Computed values

| crystal | symmetry | method | remark | r2SCAN orientationally averaged lattice thermal conductivity κ_lat for 50 nm grains at 300 K [W m-1 K-1] |
|---|---|---|---|---|
| Y4Mg3In14Sn3N24 | P3 | Boltzmann equation in r2SCAN | without scattering by electrons | 4.1 |